Computed values

formula, space group, system, method, remark, result
"hydroxylated hexagonal La2O3(0001), with 10.0 OH per nm²", -, "O atom (in HO2; bonded to H and O, and to La of the surface; donating an H bond to O) of the adsorbed product of the step OH* + H2O2 → OOH* + H2O, coverage 0.83 per nm²", PBEsol ΔSCF on r2SCAN+rVV10 geometries, "its lab check passed, but had no case like this; one of several forms of this termination; the surface is metastable, as it has a lower form; the substrate's O line converged slowly; the product may have lower forms; a little less sure, as it converged slowly", O 1s core-level shift with respect to the substrate line 4.19 eV
a-In-Ga-O (cation ratio In:Ga = 2:1), -, "O atom (bonded to 3 In and 1 Ga; 3.67 Å from the defect) at an O vacancy holding one H (charge +1; as H on metal; the missing O was bonded to 4 In; nearest metals In at 2.2 Å, In at 2.2 Å, In at 2.4 Å, In at 2.6 Å and In at 3.6 Å)", r²SCAN, such values missed their lab check; a learned potential made the glass, ¹⁷O quadrupolar coupling constant C_Q -1.44 MHz; EFG tensor asymmetry 0.44
Si(001)–Al2O3 interface, -, O atom (bonded to 2 Al at 1.69 to 1.71 Å with an angle of 121°; 3.2 Å from the defect's centre; 2.4 Å into the amorphous Al2O3 from the interface) at a Si dangling bond (backed by two Si and one O) (charge 0; spin moment 1 μB; 0.6 Å into the Si from the interface) in a stack, PBEsol ΔSCF on HSE06 geometries, atoms' shifts narrowly missed their lab check; one small model of the interface; the mean of any spin-split line, XPS binding-energy shift of O 1s from the same atom's defect-free value -0.12 eV
a single Pt adatom on Ir(111) under 1.5% of biaxial tension, -, -, r2SCAN+rVV10, -, "d_min(adatom–Ir) at the lowest-energy adsorption site 2.56 Å; adsorption height at the most stable site, measured from the clean surface's topmost atom 2.01 Å; net Bader charge at the lowest-energy adsorption site -0.16 e; size of the adatom's Hirshfeld spin moment at its lowest-energy binding site 0.00 μB"
amorphous InGaZnO4 bearing 6.9 OH groups per square nanometer, -, "Cl atom (in Cl2HOSi; bonded to Si; one of 2 alike) of the adsorbed product of the step O-SiCl3* + H2O → O-SiCl2(OH)* + HCl (earlier: SiCl4 binds at O-H and loses Cl as HCl), coverage 0.86 per nm²", r2SCAN ΔSCF on r2SCAN+rVV10 geometries, "not checked against measurements; one small patch, and a learned potential made the glass; the surface is metastable, as it has a lower form; the product may have lower forms", ΔBE(Cl 2p3/2) vs. Cl bonded to Si in SiCl4(g) -1.69 eV; initial-state term of ΔEB(Cl 2p3/2) relative to Cl attached to Si in SiCl4 gas -0.86 eV; final-state contribution to the Cl 2p3/2 core-level shift relative to Cl bonded to Si in gas-phase SiCl4 -0.83 eV
formation of [YBr(H2O)7]²⁺ from [Y(H2O)8]³⁺ and Br⁻ in aqueous solution with release of H2O, -, -, r2SCAN-D4/SMD//B3LYP-D4 with 12 explicit outer waters, the same calculation in ωB97M-V/SMD missed its lab check; the method's mean absolute error on like measurements is 2.9 log units; a species may have a lower form, lg K for complex formation at 25 °C -2.8
wurtzite gallium nitride, -, "complex of Ge on the Ga site and interstitial N (Ge_Ga–N_i), charge +1, C1 but nearly Cs symmetry, local vibrational mode: the 3rd highest of 4, mostly of atoms other than the defect's N", PBEsol at r2SCAN's lattice, may lie within the host's longitudinal optical band, harmonic wavenumber ν̃ 748 1/cm
amorphous phase of In-Ga-Zn-O with 3:2:1 cation stoichiometry, -, "O atom (bonded to 1 In, 1 Ga and 1 Zn; 2.61 Å from the defect) at interstitial H (charge -1; as H on metal; nearest metals In at 1.8 Å, In at 2.2 Å, Zn at 2.8 Å, In at 3.2 Å and Ga at 3.4 Å)", LAK on r2SCAN geometries, such values missed their lab check; a learned potential made the glass; usually not the lowest form at this charge, ¹⁷O quadrupolar coupling constant C_Q 5.46 MHz
rock salt GaN with Be on 12.5% of the cation sites and Ti on 12.5% of the cation sites, -, "stress-free, one quasi-random Ga36Be6Ti6N48 cell", GGA-PBEsol, the same calculation in r2SCAN+rVV10 missed its lab check, relative energy with respect to the wurtzite phase 637.9 meV per formula unit
bare wurtzite ZnO(10-10), -, "C atom (in CH3O; bonded to 3 H and O) of the adsorbed product of the step MeOH → OMe* + H* (MeOH dissociates at a bond to H), coverage 0.75 per nm²", r2SCAN ΔSCF on r2SCAN+rVV10 geometries, not checked against measurements; the product may have lower forms, C 1s binding energy shift relative to C bonded to 3 H and O in gas-phase methanol -1.64 eV; initial-state part of the C 1s shift (relative to C bonded to 3 H and O in gaseous MeOH) -0.02 eV; final-state (screening) part of the C 1s shift (relative to C bonded to 3 H and O in gaseous MeOH) -1.62 eV
tantalum, Im-3m, "freestanding [100]-oriented nanowire, 2.04 nm in diameter,, 60 atoms per repeat, 300 K, current along the wire", PBEsol on rescaled r2SCAN geometries, not checked against measurements, ballistic conductance 53.0 G₀; conductance per unit cross-section in the ballistic limit 1.27 ×10¹⁵ S/m²; per-area ballistic conductance ratio (G/A)/(G/A)_bulk 0.687; conductivity normalised by its bulk value at the same constant τ 0.507
isolated Ru atom adsorbed on 1L-WSe2 at +1.5% biaxial strain, -, -, r2SCAN+rVV10, this method missed its lab check on metal adatoms, atomic adsorption energy with respect to the isolated atom (negative means binding) -2.269 eV